First-principles data

Crystal & Space group & Theory & net spin moment [μ_B/atom] \\
\hline
CaIn$_4$ intermetallic & No. 12 & r²SCAN+rVV10 & 0.00 \\
Mg$_2$Zr$_2$Ti intermetallic & No. 139 & r²SCAN & 0.00 \\